{"formula": "rhombohedral VW", "sg": "No. 166", "xc": "hybrid DFT (HSE06)", "near-Fermi-level density of states (DOS, window half-width ≈ 0.2 eV) [states/eV per atom]": 0.739, "Fermi velocity averaged over the Fermi surface [10⁵ m/s]": 6.412, "total energy with respect to the Cmmm structure [meV/atom]": 380.2}
{"formula": "tetragonal Hf2Ni2Au", "sg": "No. 127", "xc": "OFR2", "calculated bandgap energy [eV]": 0.00}